First-principles data

[DD-PBE0] interstitial hydrogen in amorphous indium germanium oxide (In:Ge = 5:1), structure 1, 155 atoms per cell, EF = EC, μ = ½E(H2) (remark: a learned potential made the glass; the activation energy is too high, to judge by measurements on In-Ga-Zn oxides): formation plus migration energy for long-range diffusion, from the lowest-energy site, charge state +1 = 0.17 eV
[DD-PBE0] interstitial H in amorphous In-Si oxide (In:Si = 14:1), 152-atom sample no. 3, Fermi level at the conduction band minimum, against ½H2 (remark: a learned potential made the glass; the activation energy is too high, to judge by measurements on In-Ga-Zn oxides): formation plus migration energy for long-range diffusion, from the lowest-energy site, charge state +1 = -0.02 eV